Computed values

Formula	Case	Method	Remark	Si-O bond length (min) [angstrom]	Longest Si–O bond [angstrom]
amorphous SiO2 with a surface fluorine density of 4.1 nm⁻²	surface Si atom (bonded to 4 O; 2.1 Å below the surface's top heavy atom; one of 2 alike)	r²SCAN+rVV10	one small patch, and a learned potential made the glass; the surface is metastable, as it has a lower form	1.61	1.63